amorphous Ga-Zn oxide (Ga:Zn = 1:2), Zn atom (bonded to 4 O at 1.94 to 2.05 Å), defect-free, quenched sample 6 | HSE06 on r2SCAN geometries (remark: such values missed their lab check; a learned potential made the glass) | ⁶⁷Zn quadrupole coupling C_Q (eQV_zz/h) 20.5 MHz